Simulation summary

[rev-vdW-DF2//r2SCAN+rVV10] pristine Ru(0001), reaction RuO4 → RuO4* (between the inhibitors) at a full inhibitor layer of butanethiol (bound by BuSH → C4H9S* + ½ H2; 5.7 per nm²), cell footprint 1.57 nm² (remark: not checked against measurements; the inhibitors move aside, over an unknown barrier; the top may be a constrained point on the way into the layer): transition-state energy referenced to the reactants at infinite separation = 0.52 eV
[ωB97M-V/SMD//B3LYP-D4] SiO₂ etching by aqueous HF₂⁻ plus NH₄⁺ (cluster Si(OSiH₃)₂(OH)-OSiH₃, Si-O bond broken), microsolvated by 3 additional H2O, c(preassociated etchant) = 1 mol/L, associative path (remark: this method missed its lab check): Gibbs energy change ΔG for forming the prereaction complex from the separated reactants at 25 °C = 22.2 kJ/mol, ΔG of TS1 for Si-F bond formation at 25 °C with respect to the separate reactants = 56.1 kJ/mol, ΔG(INT1, adduct) at 25 °C relative to separated reactants = 36.9 kJ/mol, Gibbs energy ΔG of transition state 2 (transfer of hydrogen) relative to the infinitely separated reactants at 25 °C = 46.1 kJ/mol, relative free energy at 25 °C of the adduct formed as the second intermediate, with the sum of the isolated reactants set to zero = 39.0 kJ/mol, Gibbs energy ΔG of the Si–O bond-breaking transition state TS3 at 25 °C referenced to infinitely separated reactants = 49.2 kJ/mol
[transition-state theory on PBE0-D3(BJ)] gas-phase reaction MoHF4 → MoF3 + HF (remark: not checked against measurements; the products need a change of spin): log10 of the high-pressure-limit rate constant in s⁻¹ at 200 °C = -3.4, log10 of the high-pressure-limit rate constant in s⁻¹ at 300 °C = -0.4, log10 of the high-pressure-limit rate constant in s⁻¹ at 400 °C = 1.7
[r2SCAN] beta-gallia, Ti atom occupying a Ga lattice site (TiGa), charge state +1, on the octahedral gallium site: d(Ti–O) for the 5th–6th nearest O atoms = 2.10 Å, radial spring constant between titanium and the 5th to 6th closest oxygen atoms = 1.2 eV/Å²
[PBE0-D3(BJ)//ωB97X-D3(BJ)] gas-phase dissociation GaCl2(NHtBu) → GaCl(NHtBu) + Cl (remark: not checked against measurements): energy required to break the bond at T = 0 K = 4.27 eV
[ωB97M-V//ωB97X-D3(BJ)] gaseous VI2⁺, triplet, cation of: vanadium diiodide: electronic energy of the quintet relative to the triplet = 0.28 eV
[r2SCAN+rVV10] organosilicate glass (SiCOH) in porous form (methyl:Si = 2:3, cell formula Si₂₇C₁₈O₄₅H₅₄), one HF molecule, lowest-energy site in one cell, centered 2.24 Å from the nearest atom of the pristine glass, shortest contact H–O 1.64 Å (remark: not checked against measurements; the glass is a bond-switching model): energy of solution from the gas phase (negative if energetically favourable) = -0.53 eV, change in zero-point energy on dissolution = 0.07 eV
[one-shot HSE06 on r2SCAN+rVV10 orbitals and geometries] isolated slab with 6 metal-atom layers built from bulk ferroelectric Pca21 HfO₂ in the (011) orientation, P along c, 1 F⁻ adsorbed on the P+ surface and 1 F substituting for O on the P− surface per 37 Å² (remark: not checked against measurements; the k-mesh can miss a band edge): E_vac − E_CBM(bulk) at the positive polar face = 3.17 eV, electron affinity E_vac − EC (bulk EC, surface with negative bound polarization charge) = 1.21 eV
[transition-state theory on rev-vdW-DF2//r2SCAN+rVV10] clean (100)-oriented TiN surface, MoF6 adsorbed, in-plane cell area 1.16 nm², pressure of the gas 10 Pa (remark: not checked against measurements; a structure isn't fully relaxed): log₁₀ of the equilibrium fractional surface coverage of the undissociated molecule at 250 °C, reactions excluded = 0.0
[ωB97M-V//ωB97X-D3(BJ)] gas-phase cleavage of the parent ion CuF₂⁺ into the fragment ion CuF⁺ and atomic F (remark: not checked against measurements; a ground state's spin is unsure): dissociation energy at 0 K = 1.01 eV
[r2SCAN] amorphous InGaZnO4 of low density (4.75 g/cm³), O atom (bonded to 1 In, 1 Ga and 1 Zn; 2.83 Å from the defect) at interstitial H (charge -1; as H on metal; nearest metals In at 1.7 Å, In at 3.0 Å, Ga at 3.2 Å, In at 3.3 Å and Zn at 3.6 Å) (remark: such values missed their lab check; a learned potential made the glass; usually not the lowest form at this charge): ¹⁷O quadrupole coupling C_Q (eQV_zz/h) = 5.93 MHz, electric field gradient asymmetry parameter = 0.24
[r2SCAN+rVV10 on r2SCAN geometries] Cu (copper) (Fm3̄m), decohesion at a (111) layer of silver atoms substituting for copper, Ag areal density 4.52 nm⁻², i.e. 1 per 4 in-plane primitive cells, uncharged cell, interlayer spacing 2.06 Å at the cut (remark: not checked against measurements): relaxed work of separation W_sep (both surfaces combined) = 3.32 J/m²
[r2SCAN+rVV10//rev-vdW-DF2] the reaction CCHCHCCHC* → CCHCHC* + CHC* on Rh(111) precovered with 3.0 I per nm², 1.01 nm² cell (remark: not checked against measurements; the slab's lower magnetic state isn't used): reaction energy at infinite separation of the adsorbed species = -0.09 eV
[HSE06 on r2SCAN geometries] non-crystalline In–Ga–Zn oxide with [In]:[Ga]:[Zn] = 4:1:1, In atom (neighbours O at 2.07, 2.11, 2.16, 2.20 and 2.46 Å; nearest metal In at 3.05 Å; 2.33 Å from the defect) at an O vacancy (charge +1; the missing O was bonded to 4 In; nearest metals In at 2.2 Å, In at 2.3 Å, In at 2.5 Å, In at 2.7 Å and Ga at 3.3 Å) (remark: a learned potential made the glass; it may ionize in a larger cell; this form is never the stable one in HSE06): integrated s spin density within the atom's PAW sphere = 0.050 electrons, p spin population ρp inside the atom's PAW sphere = 0.029 electrons, d contribution to the atomic spin moment inside the PAW sphere = 0.008 electrons
[detailed balance with unit sticking on r2SCAN+rVV10//rev-vdW-DF2] MoBr₄ on tetragonal MoSi₂(112) with Si termination (remark: the same calculation in rev-vdW-DF2 missed its lab check on binding energies): log10 of the thermal desorption rate constant k_des in s⁻¹ at 200 °C = -13.3, log10 of the thermal desorption rate constant k_des in s⁻¹ at 300 °C = -7.9, log10 of the thermal desorption rate constant k_des in s⁻¹ at 400 °C = -4.1
[ωB97M-V//ωB97X-D3(BJ)] the gas-phase ion-pair formation e⁻ + MoSF3 → MoF3⁺ + S⁻ + e⁻ (remark: not checked against measurements; unsure, as CCSD(T) disagrees): reaction threshold energy from thermochemistry at 0 K = 11.04 eV